First-principles data

formula & space group & case & functional & remark & result & measured \\
\hline
LuInP$_2$O$_8$ & I$\bar{4}$m2 & - & DFT-LDA & - & average electron effective mass 0.50 m_0 & - \\
Ta$_2$VFeCo$_2$ & C2/m & - & DFT (r2SCAN) & - & density 12.55 g/cc; nearest-neighbor distance averaged over all atoms 2.472 Å; cell length a 8.061 Å; lattice parameter b 4.877 Å; unit-cell parameter c 4.679 Å; cell angle beta (conventional cell) 122.5 ° & - \\
HfOHI & R-3m & - & r2SCAN+D3(BJ) & doubtful & average electron effective mass 0.82 m_0 & - \\
RbO & Immm & on the lattice of CsO & DFT (PBEsol) & - & hole conductivity effective mass (directional harmonic mean) 3.823 m_0 & - \\
CdSiP$_2$ & Pna2$_1$ & on the lattice of ZnSiP2 & DFT (PBEsol) & - & computed smallest valence-to-conduction band gap at the same k-point 1.727 eV & unstrained CdSiP2 (chalcopyrite, I-42d): smallest direct gap = 2.75 eV (300 K, A, B, C transitions unresolved, electroreflectance) \\
Cd$_3$Mg$_4$S$_6$Se & R3m & - & DFT (r2SCAN) & - & E$_{form}$ -1.27 eV per atom & - \\
HfSnS4 & P-3m1 & +1% biaxial strain in the (0001) plane & DFT-LDA & - & cell volume per atom 21.5 Å^3/atom & - \\
Ta$_2$Nb$_2$CN$_3$ & Amm2 & - & DFT (PBEsol) & - & resistivity ρ at 300 K 19.5 uOhm cm & - \\
TaNb2Ti2N5 & P3m1 & on the lattice of TaNb2V2N5 & DFT (r2SCAN) & - & basal-plane ρ$_e$-ph at 300 K 35.69 uOhm cm; phonon-limited resistivity along the c axis at 300 K 186.7 uOhm cm; electron-phonon coupling constant λ 0.496; conduction-electron mean free path at 300 K 5.026 nm & - \\
ScCoPdIn & F-43m & - & DFT (r2SCAN) & - & density 8.162 g/cc; nearest-neighbor distance averaged over all atoms 2.780 Å; cell length a 6.420 Å; average of the 12 shortest interatomic distances from the Co site 2.923 Å & - \\
Si$_3$GeSn$_2$ & I$\bar{4}$m2 & +2% biaxial strain in the (001) plane & PET-OMat-S (machine-learned potential) & - & cell volume per atom 26.5 Å^3/atom & - \\
TaNb$_5$As$_2$P$_4$ & Imm2 & -3% biaxial strain in the (001) plane & DFT (PBEsol) & - & min. optical phonon freq. at Γ (imag. as negative) 58.22 1/cm & - \\